Computed values

With PET-OMAD-S (machine-learned potential), we obtain for In1 Sr1 [Cmcm, No. 63] an elastic-constant Debye temperature T_D of 190.5 K.
Calculations on SrGa2 [P6/mmm] with r²SCAN yield an elastic-constant Debye temperature T_D of 308.2 K.